DFT-PBEsol gives the hafnium niobium silicide HfNbSi in Pnma, #62 a volumetric mass density of 9.60 g/cm^3 and a DOS at E$_{F}$ of 0.57 per eV per atom.
r2SCAN+rVV10 gives the lithium telluride LiTe$_{2}$ in P$\bar{3}$m1, #164 a volumetric mass density of 5.68 g/cm^3, a cohesive energy E$_{c}$ of 2.48 eV atom⁻¹ and a DOS at E$_{F}$ of 0.582 per eV per atom.
r2SCAN+rVV10 predicts that AlPO$_{4}$-20 has a volumetric mass density of 1.78 g/cm^3, a decomposition energy ΔE$_{d}$ (compound minus competing phases) of 42 meV per atom and a cohesive energy E$_{c}$ of 5.96 eV atom⁻¹. In experiments on AlPO4 (berlinite, P3121), the density is 2.64 g/cm³ (natural crystal).
DFT-r2SCAN predicts that CuAc$_{2}$CsTeSe$_{3}$ in Cmcm, #63 has a volumetric mass density of 6.07 g/cm^3, a decomposition energy ΔE$_{d}$ (compound minus competing phases) of 27 meV per atom and a cohesive energy E$_{c}$ of 4.44 eV atom⁻¹.
DFT-r2SCAN gives the rhodium lead arsenide Rh$_{6}$PbAs$_{4}$ in P$\bar{6}$m2, #187 a volumetric mass density of 10.78 g/cm^3, a decomposition energy ΔE$_{d}$ (compound minus competing phases) of 47 meV per atom, a cohesive energy E$_{c}$ of 4.71 eV atom⁻¹ and a DOS at E$_{F}$ of 0.55 per eV per atom.
r2SCAN+rVV10 gives RbIn4IBr4 in P4 a volumetric mass density of 5.02 g/cm^3, a decomposition energy ΔE$_{d}$ (compound minus competing phases) of 50 meV per atom and a cohesive energy E$_{c}$ of 2.78 eV atom⁻¹.
DFT-r2SCAN predicts that the potassium cadmium zinc phosphide KCdZn$_{3}$P$_{3}$ in R3m, #160 has a volumetric mass density of 4.32 g/cm^3, a decomposition energy ΔE$_{d}$ (compound minus competing phases) of 52 meV per atom and a cohesive energy E$_{c}$ of 2.39 eV atom⁻¹.
DFT-r2SCAN gives the protactinium telluride Pa$_{3}$Te in Pm$\bar{3}$m, #221 a volumetric mass density of 14.28 g/cm^3, a decomposition energy ΔE$_{d}$ (compound minus competing phases) of 33 meV per atom, a cohesive energy E$_{c}$ of 5.76 eV atom⁻¹ and a DOS at E$_{F}$ of 1.08 per eV per atom.